First-principles data

r2SCAN+rVV10//rev-vdW-DF2 gives the reaction Ru(dmpd)2* → Ru(dmpd)* + dmpd* on Ru(0001) precovered with 7.5 O per nm² (1.59 nm² cell, dmpd: 2,4-dimethylpentadienyl) (remark: the same calculation in rev-vdW-DF2 missed its lab check on clean surfaces' barriers; the barrier may be far too high, as the path may not begin at the reactant's lowest pose; the clean surface's value is doubtful; DFT didn't follow the whole path; the saddle is mainly another motion than the bond's breaking; it binds differently on the clean surface) a change in transition-state energy from the clean surface, with both energies relative to the gas of 0.88 eV. r2SCAN+rVV10 predicts that BCl3 adsorbed on GaN(10-10), with one OH on each top Ga and one H on each top N (coverage 1.01 per nm², intact) (remark: at best metastable, as a reacted form is lower in r2SCAN+rVV10; a bond of the surface opens) has a surface preparation energy (distortion to the adsorption geometry) of 2.65 eV, a distortion energy of the adsorbate, E_dist,ads of 2.55 eV, an interaction energy of the strained adsorbate and surface in the distortion/interaction analysis of -6.93 eV, a ΔE_c,nl on adsorption (nonlocal dispersion term) of -0.38 eV, a ZPE change on adsorption of 0.02 eV and a highest harmonic wavenumber of the adsorbate of 1181 cm⁻¹.